Calculated properties

crystal & functional & remark & result & experiment \\
\hline
rhombohedral Sb(0001)/D0a Cu$_{3}$Al(001) & r2SCAN+rVV10 & - & interfacial work of separation 1.10 J/m^2; smallest cross-interface atomic separation 2.59 Å; contact potential difference V$_{CPD}$ -0.553 eV & - \\
F-43m InAs(111)A on R-3m Sb2Te3(0001) & r2SCAN+rVV10 with HSE06 band edges & - & ΔE$_{v}$ (InAs relative to Sb$_{2}$Te$_{3}$) 0.434 eV; ΔE$_{c}$ (InAs relative to Sb$_{2}$Te$_{3}$) 0.513 eV & - \\
Pm-3m ZrIr3(110) on Fm-3m Li3Sb(110) & r2SCAN+rVV10 with HSE06 band edges & this method failed a lab check: a barrier's change between two metals on one substrate & Schottky barrier Φ$_{n}$ 0.706 eV; Schottky barrier Φ$_{p}$ 0.322 eV & - \\
orthorhombic OsAs$_{2}$(001)/rhombohedral MoS$_{2}$(0001) & r2SCAN+rVV10 with HSE06 band edges & - & ΔE$_{v}$ (OsAs$_{2}$ relative to MoS$_{2}$) -0.0491 eV; ΔE$_{c}$ (OsAs$_{2}$ relative to MoS$_{2}$) -0.206 eV & - \\
trigonal Ag$_{2}$F(10-10)/rhombohedral perovskite CsGeI$_{3}$(11-20) & r2SCAN+rVV10 & this method failed a lab check: work of separation & interfacial work of separation 0.546 J/m^2 & - \\
orthorhombic BiTaO$_{4}$(010) covered by orthorhombic Ni$_{2}$Si(001) & r2SCAN+rVV10 with HSE06 band edges & this method failed a lab check: a barrier's change between two metals on one substrate & Schottky barrier Φ$_{n}$ 1.45 eV; Schottky barrier Φ$_{p}$ 2.76 eV & - \\
monoclinic Ta$_{2}$O$_{5}$(100) covered by C49 ZrSi$_{2}$(001) & r2SCAN+rVV10 with HSE06 band edges & this method failed a lab check: a barrier's change between two metals on one substrate & Schottky barrier Φ$_{n}$ 0.369 eV; Schottky barrier Φ$_{p}$ 4.32 eV & - \\
orthorhombic ScGe$_{2}$(021)/orthorhombic LaYO$_{3}$(100) & r2SCAN+rVV10 & this method failed a lab check: work of separation & interfacial work of separation 1.41 J/m^2 & - \\
tetragonal InGaSb$_{2}$(100) [zincblende (110)] covered by monoclinic Sr$_{2}$Ru$_{3}$O$_{10}$(110) & r2SCAN+rVV10 with HSE06 band edges & this method failed a lab check: a barrier's change between two metals on one substrate & Schottky barrier Φ$_{n}$ 0.257 eV; Schottky barrier Φ$_{p}$ -0.144 eV & - \\
monoclinic La$_{2}$Si$_{2}$O$_{7}$(001)/tetragonal MgF$_{2}$(101) & r2SCAN+rVV10 & - & interfacial work of separation 1.20 J/m^2; smallest cross-interface atomic separation 1.96 Å; interfacial dipole shift -0.288 eV & - \\
Pt on AlAs(110) & r2SCAN with HSE06 band edges & this method failed a lab check: a barrier's change between two contacts on one III–V crystal; this method failed a lab check: a barrier's change between two nitrides or other such compounds on Si or Ge & Schottky barrier Φ$_{n}$ 1.04 eV; Schottky barrier Φ$_{p}$ 0.951 eV & Pt on AlAs: Schottky barrier for electrons = 1 eV (300 K, vacuum cleaved, photoresponse) \\
A15 Nb$_{3}$Te(110)/monoclinic SrAl$_{4}$O$_{7}$(001) & r2SCAN+rVV10 & this method failed a lab check: work of separation & interfacial work of separation 1.91 J/m^2 & - \\